Simulation summary

monoclinic WTiO4 (tungsten titanium oxide) [P21/c, No. 14]
functional: PBEsol
calculated band gap: 0.00 eV

TaC (tantalum carbide), slab cut parallel to the (11-20) plane, approx. thickness 8 Å, W instead of the outermost Ta
functional: PBEsol
calculated band gap: 0.00 eV

trigonal NbWSe3Te [P3m1, No. 156], Bi substitutional on Nb (Bi_Nb), site fraction 1/4
functional: r²SCAN
density of states within about 0.4 eV of the Fermi energy: 0.383 states/eV per atom

rock-salt ScSe [Fm-3m], (001) surface, 16.2 Å film
functional: PBEsol
surface energy γ: 0.46 J m-2

rhombohedral CrNbC2 (chromium niobium carbide) [R-3m, No. 166]
functional: PBE
density of states within about 0.4 eV of the Fermi energy: 0.567 states/eV per atom
degree of spin polarisation around EF: 32.60 %
largest local spin magnetic moment μ_spin: 1.842 μB

ZrWS4 (zirconium tungsten sulfide), isolated sheet
functional: PBEsol
unit cell dimension a: 3.370 Å
b: 5.866 Å
average nearest-neighbor distance: 2.444 Å
out-of-plane distance between the outermost atoms: 3.092 Å
average distance d_avg from W to the 6 nearest atoms: 2.430 Å

(11-20) rhombohedral In2SbBi surface [R3m, No. 160], 7.2 Å thin film
functional: PET-MAD-S 1.6+D3(BJ) (machine-learned potential)
surface energy γ: 0.53 J m-2

MnFeTe2 [P-3m1], (10-10) surface, 10.8 Å film
functional: LDA
E_vac − EF: 4.76 eV